{"formula": "gas-phase reaction BMe2(NEtMe) → BMe2(NHMe) + C2H4", "xc": "ωB97M(2)//PBE0-D3(BJ)", "remark": "not checked against measurements", "reaction enthalpy ΔHr at T = 298 K [kJ mol⁻¹]": 76.3}
{"formula": "gallium nitride", "sg": "P6_3mc, hexagonal", "case": "Mn substituting for Ga at a c-type threading screw dislocation (TSD), pure screw, b = [0001] along its own line, minimum-energy core found, single defect in a cell 10.4 Å long along the line", "xc": "r2SCAN", "nearest-neighbor distance of Mn at the dislocation core, charge state +1 [angstrom]": 1.83, "net atomic charge of Mn at the dislocation core from Löwdin population analysis, charge state +1 [e]": 1.14, "local magnetic moment of Mn at the dislocation core, charge state +1 (Hirshfeld partitioning) [μB]": 2.90, "separation between the most favourable binding site and the centre of the dislocation core in charge state +1 [angstrom]": 1.6, "excess Voronoi volume of its most stable site in the clean dislocation core, for charge state +1 [%]": 7.6}
{"formula": "overlayer of CN on Si-terminated TiSi(210) (b < c < a setting)", "case": "surface cell area 0.97 nm²", "xc": "rev-vdW-DF2", "remark": "the surface itself rearranges; at best metastable in rev-vdW-DF2", "surface work function at 11.3 adsorbates/nm² [eV]": 7.63, "mean Bader charge per adsorbate at 11.3 per nm² [e]": -1.08}
{"formula": "silicon", "sg": "Fd-3m, cubic", "case": "substitutional B on the Si site at the (111) extrinsic stacking fault, -1 charge state, referenced to the corresponding site in the bulk", "xc": "HSE06 on r²SCAN geometries (VASP)", "remark": "not checked against measurements", "relative energy of the site with local cubic stacking at a distance of 1.2 Å from the middle of the fault [eV]": 0.010, "site energy at 2.0 Å from the fault center (hexagonal stacking) [eV]": 0.038, "relative energy of the site with local cubic stacking at a distance of 5.1 Å from the middle of the fault [eV]": 0.008}
{"formula": "Al(111)/Pca2_1-Hf0.5Zr0.5O2(111)/Al(111) junction in short circuit", "case": "6 cation planes thick, ordered alloy, fcc Al strained to fit the film, abrupt single-domain model, polarization counted from cubic fluorite, at the interface that the polarization points away from", "xc": "r²SCAN+rVV10", "remark": "not checked against measurements", "d_int (last cation plane of the film to first plane of the electrode) [angstrom]": 3.12, "buckling of the first electrode layer [angstrom]": 0.69, "total Bader charge in the interface-side half of the electrode slab [e/nm²]": 2.88, "avg. Bader charge, outermost film O [e]": -1.45, "z(outermost O) − z(outermost cations) in the film (z pointing outward) [angstrom]": 1.16}
{"formula": "alpha-gallium oxide", "sg": "R-3c, rhombohedral", "case": "P at an interstitial site (P_i)", "xc": "r2SCAN", "r_min(P–O), charge state q = +5 [angstrom]": 1.72, "r_min(P–O), charge state q = +3 [angstrom]": 1.59, "r_min(P–O), charge state q = +1 [angstrom]": 1.75}
{"formula": "amorphous Si3N4 with surface densities of 4.3 NH2 and 4.3 NH per nm²", "case": "MoCl5 adsorbed on a full inhibitor layer of 2,2,6,6-tetramethyl-3,5-heptanedione (enol) (bound by Hthd + NH2* → C11H19O2* + NH3; 1.7 per nm²), less one molecule per cell,, 1.16 nm² supercell", "xc": "r²SCAN+rVV10", "remark": "one patch of a glass that a learned potential made; the adsorbed precursor is ionized, so this holds only at about one per cell; the reference layer relaxed to a lower form; the slab has a lower form", "minimum Cl(molecule)–H(surface) distance [angstrom]": 2.47, "vertical distance of the precursor's Mo above the undisturbed layer's highest heavy atom [angstrom]": -1.6, "Bader net charge of the adsorbate [e]": -0.53}
{"formula": "monoclinic hafnium oxide", "case": "Sn-vacancy pair (Sn_Hf–v_O), O site with 3 Hf ligands, mean bond length 2.08 Å, net spin moment 1 μB when the charge is +1 and 0 μB when it is 0", "xc": "HISS + one-dimensional multiphonon theory with HSE06 coupling", "remark": "one charge is never the lowest (negative U); other routes probably dominate; such values missed their lab check badly, and real capture can be far faster", "σn(T = 300 K) for direct multiphonon capture of an electron at a defect of charge +1 [cm²]": 8e-20}
{"formula": "reduced-density amorphous InGaZnO4 (ρ = 5.24 g cm⁻³)", "case": "Ga atom (with a share of the trapped electrons; neighbours O at 1.88, 1.91 and 1.93 Å; nearest metal Zn at 2.51 Å; 1.46 Å from the defect) at an O vacancy (charge 0; the missing O was bonded to 1 In, 1 Ga and 1 Zn; nearest metals Ga at 1.5 Å, Zn at 1.7 Å, In at 2.3 Å, Zn at 3.0 Å and Zn at 3.2 Å)", "xc": "HSE06 on r²SCAN geometries", "remark": "such values missed their lab check; a learned potential made the glass; the structure isn't a minimum in HSE06", "C_Q(⁷¹Ga) [MHz]": 21.4, "asymmetry parameter of the nuclear quadrupole interaction": 0.52}
{"formula": "amorphous Ga-Zn oxide (Ga:Zn = 5:1)", "case": "Ga atom (neighbours O at 1.88, 1.88 and 1.89 Å; nearest metal Ga at 2.80 Å; 2.16 Å from the defect) with the most spin in its sphere at an O vacancy holding one H (charge 0; as H on metal; the missing O was bonded to 3 Ga; nearest metals Ga at 1.7 Å, Ga at 2.2 Å, Ga at 2.4 Å, Ga at 3.1 Å and Zn at 3.5 Å)", "xc": "r2SCAN", "remark": "not checked against measurements; a learned potential made the glass; this method's Ga and In couplings were 30 to 70% too small in two measured radicals; the isotropic part lacks core polarization; this form is never the stable one in HSE06", "isotropic component of the ⁶⁹Ga hyperfine coupling tensor [MHz]": 3804, "principal value of A(⁶⁹Ga) with the smallest magnitude [MHz]": 3726, "principal ⁶⁹Ga hyperfine coupling constant of intermediate magnitude [MHz]": 3727, "largest-magnitude principal value of the ⁶⁹Ga hyperfine tensor [MHz]": 3958}
{"formula": "Al at the coincidence interface of Rh(111) with Al-terminated α-Al2O3(0001)", "case": "substituting for Rh 3.2 Å from the interface plane, one solute atom per 0.75 nm², matched at 3:1 surface cells, rotated by 30°, Al2O3 strained by -2.2% and -2.2%", "xc": "r2SCAN", "remark": "not checked against measurements; an idealized interface, with no sites tried inside the Al2O3; the cell's two interfaces act on each other across the thin layer; the host has moments that may be an artifact", "ΔE_seg (bulk Rh substitutional reference, negative = exothermic segregation) [eV]": -0.38}
{"formula": "surface reaction Ir(CH2CHCH2)(CO)3(ads) + O(ads) → Ir(CO)3(ads) + CH2CH(CH2)O(ads) on Ir(111)", "xc": "rev-vdW-DF2", "remark": "this method missed its lab check; a bond is so stretched that an adsorbate may be little more than its pieces; a ligand is bound by another atom than usual; the saddle is only one stage's, and another may be higher; the barrier may be far too high, as the path may not begin at the reactant's lowest pose; DFT didn't follow the whole path", "activation barrier from reactants adsorbed at infinite separation [eV]": 2.61}
{"formula": "Rh", "sg": "Fm-3m", "case": "Sn on Rh's site next to a vacancy of Rh, in the lowest form on its migration path", "xc": "RPBE", "remark": "the same calculation in PBEsol missed its lab check", "lowest eigenvalue of the elastic dipole tensor (positive for lattice expansion) [eV]": -0.4, "second-largest principal component of the elastic dipole tensor (positive if the defect expands the lattice) [eV]": 1.8, "largest eigenvalue of the defect force-dipole tensor (positive when the defect expands the lattice) [eV]": 2.6}
{"formula": "a-In-Ga-O (cation ratio In:Ga = 1:5)", "case": "O atom (neighbours Ga at 1.87 Å (which has 4 O), Ga at 2.00 Å (4 O), In at 2.32 Å (6 O), In at 2.39 Å (5 O); 2.94 Å from the defect) at an O vacancy (charge +1; the missing O was bonded to 1 In and 2 Ga; nearest metals In at 2.0 Å, Ga at 2.0 Å, Ga at 3.1 Å, Ga at 3.1 Å and Ga at 3.5 Å)", "xc": "LAK on r²SCAN geometries", "remark": "not checked against measurements; a learned potential made the glass; this form is never the stable one in HSE06", "¹⁷O isotropic hyperfine coupling constant [MHz]": -93.0, "principal ¹⁷O hyperfine coupling constant of smallest magnitude [MHz]": -83.0, "intermediate-magnitude principal value of the ¹⁷O hyperfine tensor [MHz]": -83.0, "¹⁷O HFC tensor principal value of greatest magnitude [MHz]": -114}
{"formula": "gaseous O2", "case": "10 Pa in 100 Pa N2", "xc": "unimolecular rate theory on r²SCAN-D4//PBE0-D3(BJ)", "remark": "the same calculation in ωB97M-V missed its lab check on main-group rates", "upper bound on the total one-step unimolecular decomposition rate constant, as log10(k/s⁻¹), at 100 °C": -67.0, "upper bound on the total one-step unimolecular decomposition rate constant, as log10(k/s⁻¹), at 200 °C": -51.4, "upper bound on the total one-step unimolecular decomposition rate constant, as log10(k/s⁻¹), at 300 °C": -41.3, "upper bound on the total one-step unimolecular decomposition rate constant, as log10(k/s⁻¹), at 400 °C": -34.1}
{"formula": "gas-phase dissociative electron attachment e⁻ + AlH2Ph → AlHPh⁻ + H", "xc": "r²SCAN-D4//ωB97X-D3(BJ)", "remark": "not checked against measurements", "0 K thermochemical limit for the reaction [eV]": 2.41}